## GaIrLaSi in Cmcm, orthorhombic
rev-vdW-DF2 results
mean density of states in a window of roughly ±0.2 eV centred on E_F: 0.664 states/eV per atom

## VCoSi in F-43m
DFT (PBEsol) results
m_e*: 0.33 mₑ

## Sc2NbVO8 in I-4m2
DFT (PBEsol) results
volume per atom: 12.2 A^3/atom

## Ba2SbAsO6 in Cm
hybrid DFT (HSE06) results
calculated lowest direct band-gap energy E_dir: 1.773 eV
median ħω of optical transitions: 7.994 eV